Computed values

Compound & Space group & Method & Result \\
\hline
DyPtGe & Pnma & r2SCAN & interband imaginary permittivity ε″ at 0.5 eV 28; interband imaginary permittivity ε″ at 0.75 eV 24; interband imaginary permittivity ε″ at 1 eV 20; interband imaginary permittivity ε″ at 1.25 eV 16; interband imaginary permittivity ε″ at 1.5 eV 18; interband imaginary permittivity ε″ at 2 eV 14 \\
K2Ag2TiTe4 & C222 & r2SCAN+rVV10 & electron occupation of the 5s subshell per tellurium atom 1.8; occupied Te 5s band center relative to the valence band maximum -10.96 eV; electron occupation of the 5p subshell per tellurium atom 4.8; occupied Te 5p band center relative to the valence band maximum -2.34 eV \\
La3O3(AsO4) & C2/m & r2SCAN shifted to the HSE06 gap & n (E ∥ b, λ = 589 nm) 1.87; refractive index (589 nm, 53° from c) 1.90; refractive index n at 34° from [100] (λ = 589 nm) 1.90 \\
rhombohedral NiPt2Ge4 & R-3m & r2SCAN & stiffness matrix element C11 185 GPa; stiffness matrix element C12 125 GPa; stiffness matrix element C13 95.7 GPa; stiffness matrix element C33 269 GPa; stiffness matrix element C44 41.0 GPa; stiffness matrix element C14 5.6 GPa \\
cubic MnRuIrSn & F-43m & r2SCAN & absorption cross section per unit volume of a small sphere in water from 400 to 700 nm 10 μm²/μm³; absorption cross section per unit volume of a small sphere in water from 700 to 1350 nm 5.3 μm²/μm³ \\
orthorhombic Nb2RuIr5 & Pbam & r2SCAN & absorption cross section per unit volume of a small sphere in water from 400 to 700 nm 5.7 μm²/μm³; absorption cross section per unit volume of a small sphere in water from 700 to 1350 nm 3.4 μm²/μm³ \\
Ag2NiO2 & C2/m & r2SCAN & absorption cross section per unit volume of a small sphere in water from 400 to 700 nm 19 μm²/μm³; absorption cross section per unit volume of a small sphere in water from 700 to 1350 nm 11 μm²/μm³ \\
Zr6BiSb & Pm-3 & r2SCAN & DOS at E_F with SOC 1.36 per eV per atom \\